Computed values

Compound, Space group, Case, Theory, Remark, Result
amorphous InGaZnO4 of low density (5.24 g/cm³), -, "O atom (bonded to 4 In; 3.50 Å from the defect) at interstitial H (charge +1; as a hydroxyl; nearest metals Ga at 2.4 Å, In at 2.6 Å, Zn at 3.2 Å, Zn at 3.4 Å and Ga at 3.8 Å)", r2SCAN, "not checked against measurements; a learned potential made the glass; the structure isn't a minimum in HSE06; without the cell's charged background, about 0.2 eV higher per unit of positive charge; with the core hole its sign may differ", "initial-state O 1s binding energy relative to the average for oxygen in the defect-free film 0.45 eV; O 1s BE shift (initial state only, same atom, defective minus pristine) 0.51 eV"
Al/Co-terminated CoAl(110) with adsorbed Al(CH3)2F, -, -, r2SCAN+rVV10//rev-vdW-DF2, "the same calculation in rev-vdW-DF2 missed its lab check on binding energies; some starts fell apart, so it may be short-lived; the slab's lower magnetic state isn't used", harmonic Gibbs free energy of adsorption at 10 Pa and 200 °C -0.06 eV; harmonic Gibbs free energy of adsorption at 10 Pa and 300 °C 0.21 eV; harmonic Gibbs free energy of adsorption at 10 Pa and 400 °C 0.47 eV
Ir_3 cluster on the clean ZrN(100) surface, -, "lowest-energy structure found, unreacted with the surface", PBEsol, the same calculation in r2SCAN+rVV10 missed its lab check, energy released per atom when isolated adatoms aggregate into the cluster (positive if exothermic) 0.62 eV; E_(N−1) + E_1 − E_N (adsorbed clusters and isolated adatom) 0.91 eV; per-atom energy with the bulk metal as zero 1.57 eV; cluster binding energy per atom with respect to atoms in vacuum (> 0 if bound) 6.80 eV
a-HfO2 (6.7 OH/nm²), -, "reaction O-H* + WF6 → O-WF5* + HF, A = 1.19 nm², P = 10 Pa", transition-state theory on r2SCAN+rVV10, this method missed its lab check on sticking probabilities; a higher saddle may lie on the way; a lower path may exist; includes a rearrangement of the surface; one patch of a glass that a learned potential made, Arrhenius activation energy referenced to the adsorbed state at 250 °C 1.11 eV; log10 of the frequency factor for reaction of the adsorbed molecule in s⁻¹ at 250 °C 12.8; log10 of the rate constant from the adsorbed state in s⁻¹ at 250 °C 2.0
gas-phase dissociative electron attachment e⁻ + SnH3(tBu) → SnH3 + tBu⁻, -, -, r2SCAN-D4//ωB97X-D3(BJ), not checked against measurements, thermodynamic threshold energy at 0 K 2.39 eV
amorphous SiO2, -, "reaction Si-O + H2 → Si-H + H-O of one molecule with one Si-O bond, at one 1.62 Å bond picked as typical, with the attacked Si bonded to 4 O, and the leaving O to 2 Si at an angle of 139° to the bond, with the molecule beside it, before it reacts", r2SCAN+rVV10, a learned potential made the glass, distance between the attacked Si and the leaving O 1.62 Å; d(Si–H) between the attacked atom and the attacking atom from the molecule 3.26 Å; attacking hydrogen–transferred hydrogen separation 0.74 Å; O(leaving)–H(transferred) distance 2.69 Å
beta-Si3N4, -, "Zn-on-Si substitution (ZnSi), most stable geometry for each charge state", DD-r2SCAN, the supercell may bias an open shell's anisotropy; not checked against measurements, "lowest principal value of the force dipole tensor at defect charge q = 0 (positive when it dilates the crystal) 10.2 eV; P_2 (q = 0), elastic dipole tensor eigenvalue with P_1 ≤ P_2 ≤ P_3 (positive for expansion) 14.8 eV; elastic dipole tensor, max. principal value (q = 0, > 0 for expansion) 21.2 eV"
the reaction Al(CH3)3I* → Al(CH3)2I* + CH3* on Al/Sc-terminated Al3Sc(111), -, -, harmonic transition-state theory on r2SCAN+rVV10//rev-vdW-DF2, "the same calculation in rev-vdW-DF2 missed its lab check on barriers; an adsorbate has partly split; no saddle, as the path falls straight to the products", "200 °C forward rate constant, log10(k/s⁻¹) 7.1; 300 °C forward rate constant, log10(k/s⁻¹) 7.9; 400 °C forward rate constant, log10(k/s⁻¹) 8.5"
gaseous BMe2(OSiMe3), -, name: dimethyl(trimethylsiloxy)borane, ωB97M-V without VV10//ωB97X-D3(BJ), -, permanent dipole moment 1.04 D
isolated system of one neutral magnesium atom and one neutral yttrium atom, -, lowest-energy spin-unrestricted solution found, scalar-relativistic r2SCAN, -, ⟨S²⟩(R = 1.8 Å) 1.83; ⟨S²⟩(R = 2 Å) 1.85; ⟨S²⟩(R = 2.2 Å) 1.86; ⟨S²⟩(R = 2.4 Å) 3.76; ⟨S²⟩(R = 2.6 Å) 3.76; ⟨S²⟩(R = 2.8 Å) 3.76
carbon-depositing step COH* → OH* + C* on silicon-terminated TaSi2(10-12), -, -, harmonic transition-state theory on rev-vdW-DF2, this method missed its lab check on barriers, "200 °C forward rate constant, log10(k/s⁻¹) 5.8; 300 °C forward rate constant, log10(k/s⁻¹) 7.0; 400 °C forward rate constant, log10(k/s⁻¹) 7.8"
Ni5Al3, Cmmm, "Al on Ni's site paired with one Ni vacancy, with the a axis shorter than b", RPBE, the same calculation in r2SCAN missed its lab check on diffusion in compounds, effective E_f of the defect in stoichiometric material at 300 °C 1.30 eV
the gas-phase dissociative electron attachment e⁻ + Rh(acac)(C2H4) → Rh(C2H4)⁻ + acac, -, acac: acetylacetonato, PBE0-D3(BJ)//ωB97X-D3(BJ), not checked against measurements, thermodynamic threshold energy at 0 K 2.90 eV
amorphous In-Ga-Zn oxide (In:Ga:Zn = 2:3:1), -, "O atom (bonded to 3 In and 1 Zn at 2.00 to 2.23 Å), defect-free, quenched sample 1", HSE06 on r2SCAN geometries, such values missed their lab check; a learned potential made the glass, ¹⁷O quadrupole coupling C_Q (eQV_zz/h) 2.64 MHz
"atomic F adsorbed on bare cubic TaN(100), distorted", -, coverage of 0.65 nm⁻², r2SCAN+rVV10, "distant slab atoms move, so it may depend on the cell's size; the thin slab distorts; the surface is metastable, as it has a lower form", shortest F_ads–Ta_surf bond distance 1.91 Å
non-crystalline In-Zn oxide of metal composition In:Zn = 5:1, -, "In atom (with a share of the trapped electrons; neighbours O at 2.12, 2.16 and 2.32 Å; nearest metal In at 2.82 Å; 2.87 Å from the defect) at interstitial H (charge -1; as a hydroxyl; nearest metals In at 2.4 Å, In at 2.6 Å, In at 2.6 Å, In at 2.9 Å and In at 3.0 Å)", r2SCAN, "a learned potential made the glass; it may ionize in a larger cell; metals trap two of the electrons, and in HSE06 such forms are almost never as stable as charge +1; includes a lasting rearrangement of the glass", s-electron gain inside the atomic sphere vs. the same atom with no defect 0.20